Computed values

HfSnS2SeTe, sheet; LAK (remark: doubtful: it includes the strain energy of another functional's geometry); mixing enthalpy ΔH$_{mix}$ with respect to Sn$_2$S$_2$SeTe and Hf$_2$S$_2$SeTe in the same 2D structure 26.21 meV per atom